Crystal, Case, Functional, Remark, ¹⁷O C_Q [MHz]
amorphous InGaZnO4 with a low mass density of 5.53 g cm⁻³, "O atom (bonded to 2 Ga and 1 Zn at 1.88 to 1.97 Å), defect-free, quenched sample 4", HSE06 on r2SCAN geometries, such values missed their lab check; a learned potential made the glass, 5.58